Calculated properties

[DFT (PBE)] TaPb2CGe2 [P3m1], at 1 GPa: volume strain ε_V = -1.979 %
[DFT (PBE)] LaAgO2 [P63/mmc], at 5 GPa: volume strain ε_V = -4.825 %
[r2SCAN meta-GGA] NbMoN2 [P-3m1], at 15 GPa: volume strain ε_V = -3.955 %
[r2SCAN meta-GGA] Nb4TiCN4 [R3m], at 5 GPa: volume strain ε_V = -1.556 %